Crystal, Space group, Case, Functional, Remark, Result
IGZO (ZnInGaO4), "R3m, no. 160", "sodium dopant on a zinc site (Na_{Zn}), ordered model, charge -1, no free-carrier scattering, 1e20 defects/cm³", r2SCAN + T-matrix and Boltzmann transport, "this method missed its lab check on dopants that give free carriers; the defect's scattering is probably a little low; the change in the bonds probably reaches beyond the atoms calculated; the real, disordered material conducts heat much less well", mean phonon-defect scattering rate (0.5 THz) 0.013 ns⁻¹; mean phonon-defect scattering rate (1 THz) 0.18 ns⁻¹; mean phonon-defect scattering rate (1.5 THz) 0.99 ns⁻¹; mean phonon-defect scattering rate (2 THz) 2.3 ns⁻¹; mean phonon-defect scattering rate (3 THz) 23 ns⁻¹; mean phonon-defect scattering rate (4 THz) 18 ns⁻¹
free-standing monolayer WS2 (2H) under 2% biaxial tension, -, -, HSE06, such values missed their lab check, valence band maximum relative to the vacuum level -6.02 eV
one Au atom on free-standing monolayer 1H-MoSe2 with one Se vacancy in the upper face, -, -, r2SCAN+rVV10, this method missed its lab check, "binding energy (at its deepest site, against the free atom, positive if bound) 3.46 eV; energy relative to the free atom (at the transition state for passing through) 1.78 eV; energy relative to bulk Au (at its deepest site) 0.36 eV; energy relative to bulk Au (at the transition state for passing through) 5.60 eV; energy relative to an adatom on the pristine sheet (at its deepest site) -2.42 eV; energy relative to an adatom on the pristine sheet (at the transition state for passing through) 2.82 eV"
Si-terminated hexagonal MoSi2(10-11) with adsorbed MoOCl2, -, -, RPBE//rev-vdW-DF2, the same calculation in rev-vdW-DF2 missed its lab check on binding energies, harmonic free energy of adsorption at 10 Pa (200 °C) -1.16 eV; harmonic free energy of adsorption at 10 Pa (300 °C) -0.86 eV; harmonic free energy of adsorption at 10 Pa (400 °C) -0.56 eV
amorphous Ga-Zn oxide (Ga:Zn = 1:1), -, "Zn atom (neighbours O at 1.88, 1.99, 2.04 and 2.13 Å; nearest metal Zn at 2.75 Å; 5.11 Å from the defect) at an O vacancy (charge +1; the missing O was bonded to 2 Ga and 1 Zn; nearest metals Zn at 1.9 Å, Ga at 2.1 Å, Ga at 2.3 Å, Ga at 3.2 Å and Zn at 3.2 Å)", r2SCAN, a learned potential made the glass; it may ionize in a larger cell; this form is never the stable one in HSE06, net s spin on the atom (in its PAW sphere) 0.005 electrons; net p spin on the atom (in its PAW sphere) 0.002 electrons; net d spin on the atom (in its PAW sphere) 0.002 electrons
N_O in W(110)/m-HfO2(010)/W(110) (O excess of 5.6 nm⁻²), -, "1.7 Å from the electrode's outer plane at interface 1, at a site bonded to 2 Hf + 2 W, 9.4×10¹³ per cm²", r2SCAN, one site in one model; only its sign was checked against measurements, shift of the electron barrier (positive if the effective work function rises) 0.10 eV
the reaction RhH(PF3)4* + H* → Rh(PF3)4* + H2* on Si-terminated MnP-type RhSi(011) (axes b < a < c), -, -, harmonic transition-state theory on r2SCAN+rVV10//rev-vdW-DF2, the same calculation in rev-vdW-DF2 missed its lab check on barriers, "log10 of the forward rate constant in s⁻¹ (200 °C, per site at unit coverages) 7.6; log10 of the forward rate constant in s⁻¹ (300 °C, per site at unit coverages) 8.4; log10 of the forward rate constant in s⁻¹ (400 °C, per site at unit coverages) 8.9; log10 of the backward rate constant in s⁻¹ (300 °C, per site at unit coverages) 2.9"
stack of pseudomorphic Ge on Si0.25Ge0.75(001), -, interface 1, HSE06, not checked against measurements, conduction band offset (CBM of Si0.25Ge0.75 less that of Ge) -0.05 eV
monoclinic zirconium(IV) oxide, "P21/c, no. 14", "arsenic dopant on an oxygen site (As_{O}), charge +2, spin 1/2, on the O site with 3 Zr at a mean 2.09 Å, about C1 symmetry", PBEsol on HSE06 geometries, this charge is never the stable one, net spin on all the As atoms 0.46 electrons; net spin on all the O atoms 0.35 electrons; net spin on all the Zr atoms 0.19 electrons
"SiHCl3 + CH3 → SiCl3 + CH4 (abstraction, gas phase)", -, -, ωB97X-D3(BJ), -, "activation entropy at 298 K and 1 bar (from separated reactants, doublet path) -117.1 J/(mol K); zero-point contribution to the activation enthalpy (from separated reactants, doublet path) 0.4 kJ/mol"
substitutional Zn atom in the topmost atomic layer of the stepped Ru(10-15) surface, -, -, BEEF-vdW on rescaled rev-vdW-DF2 geometries, the same calculation in rev-vdW-DF2 missed its lab check on pure metals, "substitution energy (Zn taken from solid Zn, Ru returned to solid Ru) -1.16 eV; segregation energy (from the like site 3.9 Å deep, negative if this site is favored) -1.53 eV"
amorphous oxide with a metal composition of In:Ga:Zn = 1:1:4, -, "O atom (neighbours Ga at 1.86 Å (which has 4 O), Zn at 1.94 Å (4 O), In at 2.21 Å (5 O); 2.61 Å from the defect) at an O vacancy (charge +2; the missing O was bonded to 2 In and 2 Zn; nearest metals Zn at 2.4 Å, In at 2.4 Å, In at 2.4 Å, Zn at 2.9 Å and Zn at 3.4 Å), 1 eV broadening, energy scale calibrated to ZnO's measured peak", r2SCAN with a full core hole, such values missed their lab check; a learned potential made the glass, onset of the O K-edge absorption (where the cross-section reaches 0.25 Mb) 531.95 eV; centroid of the O K-edge absorption (over 528 to 548 eV) 538.11 eV; peak energy of the O K-edge absorption (1st of 2 peaks) 534.6 eV; peak energy of the O K-edge absorption (2nd of 2 peaks) 542.9 eV